DFT results

At the r2SCAN+rVV10 level, a free-standing (001) slab of polar orthorhombic (Pca21) ZrO₂ with 6 cation layers (c as polar axis, both surfaces F-substituted, each with 2 × (2 F for one O) per 27 Å², P+ and P− faces as cut) (remark: not checked against measurements; the film left that phase as it relaxed, and what it became depends on the search) shows a mean cation–anion bond length in cation layer 1 (numbered from the positively polarized face) of 2.096 angstrom, a mean cation–anion bond length in cation layer 2 (numbered from the positively polarized face) of 2.130 angstrom, a mean cation–anion bond length in cation layer 3 (numbered from the positively polarized face) of 2.127 angstrom, a mean cation–anion bond length in cation layer 4 (numbered from the positively polarized face) of 2.127 angstrom, a mean cation–anion bond length in cation layer 5 (numbered from the positively polarized face) of 2.130 angstrom and a mean cation–anion bond length in cation layer 6 (numbered from the positively polarized face) of 2.096 angstrom.
At the rev-vdW-DF2 level, Ta in place of one W atom in the top plane of the W(110) surface shows a h_Ta above the clean-surface top atomic plane of 0.11 angstrom, an off-center displacement of Ta of 0.11 angstrom, a Ta–W NN distance of 2.78 angstrom, a q_Bader(Ta) of 0.54 e and a maximum host-atom displacement of 0.03 angstrom.
At the RPBE//rev-vdW-DF2 level, Ni(iPr-amd)2 adsorbed on Al/Ni-terminated NiAl(110) precovered with 12.2 Al per nm² (1.64 nm² cell, iPr-amd: N,N'-diisopropylacetamidinate) (remark: the same calculation in rev-vdW-DF2 missed its lab check on clean surfaces; it binds differently on the clean surface) shows a coverage-induced change in adsorption energy from the clean surface (positive if weaker) of -0.47 eV.
At the transition-state theory on optB88-vdW//r2SCAN+rVV10 (no better than guessing on published processes) level, the initial uptake of tricarbonyl(cycloheptatriene)molybdenum after the inhibitor butanal (100 Pa; a layer with a one-molecule gap in each cell wherever it stays) on bare TiN(100) versus amorphous Al2O3 with 7.2 OH per nm² (precursor at 10 Pa) (remark: r2SCAN+rVV10 missed its lab check on sticking probabilities; first steps on ideal surfaces, not a film's selectivity; one patch of a glass that a learned potential made; the slab has a lower form; this approach missed its lab check on selectivity; uptake on Al2O3 is rough; uptake on TiN(100) is rough) shows a log₁₀ of the uptake selectivity ratio, TiN(100) over Al₂O₃, at 150 °C of -12.8, a log₁₀ of the uptake selectivity ratio, TiN(100) over Al₂O₃, at 250 °C of -10.1 and a log₁₀ of the uptake selectivity ratio, TiN(100) over Al₂O₃, at 350 °C of -8.4.
According to LAK on r2SCAN geometries, an O atom (bonded to 2 In and 1 Ga at 1.87 to 2.53 Å) in In-Ga-Zn oxide (amorphous, 2:2:1 metal atomic ratio) (sample 5, generated by quenching, no defect introduced) (remark: such values missed their lab check; a learned potential made the glass) has a ¹⁷O QCC (C_Q) of 3.11 MHz.
At the r2SCAN+rVV10 level, one He atom in Zr₂Al₂O₇ glass (at rest in the lowest-energy site of one cell, centered 2.18 Å from the nearest atom of the pristine glass, shortest contact He–O 2.32 Å) (remark: a learned potential made the glass) shows a highest harmonic frequency of the guest (host atoms fixed) of 530 1/cm, a 2nd highest guest harmonic frequency in the frozen-host approximation of 360 1/cm and a 3rd largest harmonic wavenumber of the guest species with the host immobilized of 160 1/cm.
According to HSE06 ΔSCF on r2SCAN+rVV10 geometries, an In atom (bonded to 3 C, and to O of the surface) of intact adsorbed InMe3 on α-quartz SiO2(0001) with 9.7 geminal silanols per nm² (coverage 0.70 per nm²) (remark: not checked against measurements) has an In 3d5/2 BE shift (ref. In with 3 C neighbors in InMe3 gas) of -1.02 eV.
At the one-shot HSE06 on r2SCAN+rVV10 orbitals and geometries level, a free-standing (111) film of 5 cation layers cut from monoclinic (P21/c) Hf0.5Zr0.5O2 (Hf and Zr in alternate planes, with 4 × (O added as a peroxide) on each face per 49 Å² cell) (remark: not checked against measurements) shows a γ_surf (mean of both faces, relative to the crystal and free O2 at 0 K) of 2.17 J/m2, an energy above the monoclinic bulk (space group P21/c), with O₂ referenced to the free molecule at 0 K of 664.0 meV per cation, an energy of the peroxide-bearing film minus that of the bare film and the O₂ consumed, per added O of 0.671 eV and an ionization potential change ΔI compared with the bare slab (bulk valence band top to vacuum level, both faces averaged) of 1.05 eV.
At the HSE level, the Hf adatom defect in free-standing monolayer h-BN shows a favored charge state with the Fermi energy at the gap centre of 0.00 e, a highest stable charge state of 1 e and a most negative thermodynamically stable charge of -1 e.
According to r2SCAN on r2SCAN+rVV10 geometries, 2H-WSe₂ (P63/mmc) containing 2.0×10²¹ cm⁻³ substitutional As_Se defects (6.25% of Se sites) (bulk layered structure, periodically repeated neutral impurities, r2SCAN+rVV10 lattice of the pure host, spin-orbit coupling not included) (remark: the same calculation in HSE06 missed its lab check; the sampled k-points may miss some valleys) has an optical effective mass of the valence-band holes of 0.924 m₀ and an unscreened plasma frequency of 1.73 eV.
According to r2SCAN with HSE06 band edges, a Tiᵢ center in 3C-silicon carbide (space group F4̄3m) (at the chemical-potential limit giving the lowest formation energy, Δμ(Ti) = -1.51 eV (elemental reference)) (remark: a lower state may be missing; not checked against measurements) has a formation energy (charge +2, Fermi level at VBM) of 4.97 eV, a formation energy (charge +1, Fermi level at VBM) of 6.72 eV, a formation energy (charge 0, Fermi level at VBM) of 8.89 eV and a formation energy (charge -1, Fermi level at VBM) of 11.61 eV.
According to CCSD(T)//ωB97X-D3(BJ), the gas-phase dissociative ionization e⁻ + PtHMe3 → PtMe3⁺ + H + 2 e⁻ (remark: not checked against measurements) has an Eth (thermochemical, 0 K) of 8.89 eV.
At the HSE06 ΔSCF on r2SCAN+rVV10 geometries level, an N atom (in C6H6N; bonded to H and C, and to 2 Al of the surface; donating 2 H bonds to O) of the adsorbed product of the step OH* + aniline → NHPh* + H2O on hydroxylated α-Al2O3(0001), with 15.3 bridging OH per nm² (coverage 0.73 per nm²) (remark: the product may have lower forms) shows a N 1s core-electron binding energy (CEBE) from the adsorbate-free substrate's vacuum level on a scale anchored to one measured line of 401.56 eV.
At the ωB97M-V/SMD//B3LYP-D4 level, the second transition state in the aqueous cleavage of the Si-N bond of Si(OH)3-NHCH3 (a cluster model of SiCN) by HF2⁻ (3 further explicit waters, etchant at 1 mol/L, associative path; at this point: Si-N breaks) shows a Wiberg bond order between the central Si and the leaving N of 0.16, an IAO net charge q(Si) of the central atom of 1.95 e and a partial charge on the leaving nitrogen from intrinsic atomic orbital analysis of -0.66 e.
At the DD-PBE0 level, V_O in amorphous In-Ga-Zn-O (In:Ga:Zn = 10:1:1 at. ratio) (realization no. 5 of the 177-atom cell, electron chemical potential at the CBM, atomic reference ½O₂) (remark: a learned potential made the glass; not checked against measurements) shows a ΔEf of the most stable configuration among the sites, q = +2 of 1.80 eV and a ΔEf of the most stable configuration among the sites, q = 0 of 1.92 eV.
At the r2SCAN ΔSCF on r2SCAN+rVV10 geometries level, a Si atom (bonded to H and 3 C) of intact adsorbed SiHMe3 on Ru(0001)-p(2×2)-O (θ = 1/4, hcp sites) (coverage 0.99 × 10¹⁴ cm⁻²) (remark: not checked against measurements; at best metastable, as a reacted form is lower) shows a core-level Si 2p3/2 binding-energy shift (relative to Si bonded to H and 3 C in gaseous SiHMe3, after adding the adsorbate-free surface's work function) of -0.41 eV, an initial-state part of the Si 2p3/2 shift (relative to Si bonded to H and 3 C in gaseous SiHMe3, after adding the adsorbate-free surface's work function) of 1.83 eV and a final-state (screening) part of the Si 2p3/2 shift (relative to Si bonded to H and 3 C in gaseous SiHMe3, after adding the adsorbate-free surface's work function) of -2.24 eV.